Simulation summary

Compound, Symmetry, Case, Theory, Remark, "Hydrogen adsorption energy ΔE_ads per adatom (referenced to ½ H2, negative if favorable, without zero-point correction) [eV]"
cobalt monosilicide (CoSi), P213, "free-standing 0.76 nm thick (111) film, asymmetric 12-layer slab, Co-terminated top cut 0.71 Å above the underlying Si layer, ordered H adlayer of 3 atoms nm⁻² on top", RPBE on rescaled r²SCAN geometries, not checked against measurements, -0.43